Bi2PtCa [No. 187] / WC (remark: doubtful: it includes the strain energy of another functional's geometry) / energy relative to the composition-weighted average of CaBi and PtBi in their P63/mmc forms 163.9 meV/atom
Ag2Sr2PAs [No. 187], at 2 GPa / DFT-PBEsol (remark: without LO-TO splitting) / highest phonon wavenumber at q = 0 (without LO–TO splitting) 241 1/cm
Al3W3Nb2TaTi3 [No. 44], -1% biaxial strain in the (001) plane / DFT-PBEsol (remark: without LO-TO splitting) / highest phonon wavenumber at q = 0 (without LO–TO splitting) 343 1/cm
CaHOF [No. 160], -0.8% biaxial strain in the (0001) plane / vdW-DF3-opt2 / calculated direct gap E_g,dir 4.885 eV
Cu2AuSbSe4 [I-42m] / vdW-DF2 (remark: doubtful: the cell and its end members may not have kept one structure) / energy relative to the composition-weighted average of Cu3SbSe4 and Au3SbSe4 in their I-42m forms 4.249 meV/atom
InAg2Hf [No. 225] / DFT-PBEsol (remark: without LO-TO splitting) / highest phonon wavenumber at q = 0 (without LO–TO splitting) 140 1/cm
Ga5BAs6 [No. 25] / DFT (r2SCAN) / atomic volume 21.1 A^3/atom
Be2CdZn2Se5 [R3m] / optB88-vdW / atomic volume 22.0 A^3/atom
Ni4PdCo [No. 156], -1.2% uniaxial strain along [11-20] / DFT (r2SCAN) / N(E) within ~0.2 eV of E_F 1.123 states/eV per atom / spin polarisation near the Fermi level -72.75 % / largest local magnetic moment (spin contribution) 2.011 Bohr magnetons / E_strained − E_unstrained 1.413 meV/atom / stress along the uniaxial loading direction (positive for tension) -3.334 GPa
Mo2InKO8 [No. 164] / SevenNet-0 (machine-learned potential) / isotropic shear modulus μ (Hill approximation) 11.53 GPa / Hill Young's modulus E_H 30.33 GPa / C11 65.63 GPa / C12 35.50 GPa / C13 12.82 GPa / C33 27.76 GPa
BePb2S3 [No. 71] / DFT (r2SCAN) / N(E) within ~0.2 eV of E_F 0.077 states/eV per atom
ZnMgO2 [No. 115], -1% uniaxial strain along [001] / hybrid DFT (HSE06) / calculated electronic band gap 3.70 eV; vs measured: Mg0.5Zn0.5O (alloy): band gap = 4.5 eV (film)